bare (0001) face of ruthenium, reaction HfCp2Me2 → C12H15Hf* + H* (by C-H scission; HfCp2Me2 = bis(cyclopentadienyl)dimethylhafnium) at a full inhibitor layer of butanal (bound by butanal → C4H7O* + ½ H2; 3.8 per nm²), less one molecule per cell,, 10 Pa gas pressure, 1.57 nm² cell / transition-state theory on r²SCAN+rVV10 (remark: not checked against measurements; an unconfirmed saddle; with estimated vibrations) / log10 of the attempt frequency for reaction from the adsorbed state in s⁻¹ at 250 °C 10.6 / log10 k_fwd (k_fwd in s⁻¹, adsorbed reactant) at 250 °C 10.6 / lg(k_rev/s⁻¹), T = 250 °C 7.1 / base-10 logarithm of the reactive sticking coefficient, 250 °C 0.0